DFT results

Within DFT-r2SCAN, Al1 B2 Rh5 Sc2 (space group P4/mmm, tetragonal) is found to have a density ρ of 7.76 g cm⁻³, a cohesive energy per atom of 5.83 eV per atom and a density of states at the Fermi level of 0.382 per eV per atom.

B1 Mn1 Rh1 (space group Amm2, orthorhombic) was studied in DFT-r2SCAN (remark: the magnetic order is undecided), where its maximum local moment m_max equals 3.64 Bohr magnetons, its magnetic polarization J equals 0.54 T, its spin polarization ratio at the Fermi energy (absolute value) equals 11 % and its ferromagnetic stabilization energy relative to the lowest competing magnetic order equals -44 meV per magnetic atom.

Cu3 Mo1 (space group P1̄, triclinic) was studied in DFT-r2SCAN, where its density ρ equals 9.47 g cm⁻³, its ΔE vs. competing phases equals 44 meV per atom and its cohesive energy per atom equals 4.28 eV per atom.

Within r²SCAN+U, O6 Si1 Ti3 (space group P4/nmm, tetragonal) is found to have a density ρ of 3.11 g cm⁻³ and a ΔE vs. competing phases of 234 meV per atom.